DFT results

Task: estimate the r²SCANh result for triclinic Ca7O32RaW8 [P1, #1].
Answer: magnetic moment 0.00 μB/atom

Task: estimate the r2SCAN result for the (010) surface of ScHf2N [C2221].
Answer: work function 3.30 eV

Q: What does HSE06 with spin-orbit coupling give for AgAu2TaTe4 [Pma2]?
A: The excess of the least direct gap over the band gap by HSE06 with spin-orbit coupling is 0.00 eV and the narrowing of HSE06's band gap by spin-orbit coupling is 0.16 eV.

Task: estimate the r2SCAN result for hexagonal KN15Si6Ta6 [P-62m, #189] (remark: the magnetic order is undecided).
Answer: magnetic moment 0.04 μB/atom

Q: What does r2SCAN give for tetragonal GeHfY [P4/nmm, #129] (remark: the magnetic order is undecided)?
A: The magnetic moment is 0.01 μB/atom.

Task: estimate the r²SCAN+rVV10 result for orthorhombic ordered Mg0.25Hg0.75Se0.25S0.75 [Pmm2, #25].
Answer: magnetic moment 0.00 μB/atom

Task: estimate the r2SCAN result for the neutral nitrogen vacancy (V_N) in rhombohedral Ca3N2 [R-3c, #167] (remark: unsure).
Answer: change of the net moment by a vacancy 0.00 μB

Task: estimate the r²SCAN+rVV10 result for triclinic As12S8Se [P-1, #2].
Answer: bulk modulus 11 GPa